First-principles data

Formula  Symmetry  System  Theory  Remark  Result
Lu2WO6  No. 13  W_Lu, 4g site at (0.3, 0.32, 0.92)  r²SCAN with HSE06 band edges  further charges may be stable  PL FWHM (300 K, hole capture, initial charge +2) 0.66 eV
monoclinic HfO2  -  Bi_Hf  r²SCAN with HSE06 band edges  further charges may be stable  luminescence band width at room temperature for capture of an electron by the defect with charge +1 0.67 eV
Ca2GeO4  Pnma  Sb on Ge's site  DD-RSH-CAM  -  PL FWHM (300 K, hole capture, initial charge 0) 0.87 eV
YBi(PO4)2  I-4m2  V on Y's site  r²SCAN with HSE06 band edges  further charges may be stable  luminescence band width at room temperature for capture of an electron by the defect with charge 0 0.75 eV
β-MgSO4  -  substitutional vanadium on the magnesium site  r²SCAN with HSE06 band edges  -  luminescence band width at room temperature for capture of an electron by the defect with charge +1 0.84 eV
NaCa2Si3O8(OH)  P-1  interstitial O  r²SCAN with HSE06 band edges  -  luminescence band width at room temperature for capture of an electron by the defect with charge -1 1.14 eV
WSb2O6  No. 2  O_i  r²SCAN with HSE06 band edges  further charges may be stable  luminescence band width at room temperature for capture of an electron by the defect with charge +2 0.59 eV
rock-salt BaO  No. 225  C_O  r²SCAN with HSE06 band edges  further charges may be stable  PL FWHM (300 K, hole capture, initial charge +2) 0.71 eV
Rb2TbYO4  No. 164  substitutional vanadium on the yttrium site  r²SCAN with HSE06 band edges  -  PL FWHM (300 K, hole capture, initial charge 0) 0.62 eV
Ba3MgNb2O9  P-3m1  W on Nb's site  r²SCAN with HSE06 band edges  further charges may be stable  PL FWHM (300 K, hole capture, initial charge 0) 0.65 eV
Sr2BiV3O11  No. 2  vanadium-on-bismuth antisite defect  r²SCAN with HSE06 band edges  further charges may be stable  PL FWHM (300 K, hole capture, initial charge 0) 0.63 eV
orthorhombic perovskite BaTiO3  -  Mn_Ti  r²SCAN with HSE06 band edges  By its imaginary polar vibration the perfect crystal would distort at 0 K, and these numbers are for the undistorted form  PL FWHM (300 K, hole capture, initial charge -1) 0.69 eV
M'-type YTaO4  -  Ta_i  r²SCAN with HSE06 band edges  -  luminescence band width at room temperature for capture of an electron by the defect with charge +5 0.62 eV
Bi2O3  P21/c  interstitial Bi  r²SCAN with HSE06 band edges  further charges may be stable  PL FWHM (300 K, hole capture, initial charge +1) 0.48 eV
cubic Dy2O3  -  C on Dy's site, site 24d at 0.28 0 0.25  r²SCAN with HSE06 band edges  further charges may be stable  PL FWHM (300 K, hole capture, initial charge -3) 0.74 eV
Rb2Na3ReO6  No. 12  Mo_Re  r²SCAN with HSE06 band edges  further charges may be stable  luminescence band width at room temperature for capture of an electron by the defect with charge 0 0.66 eV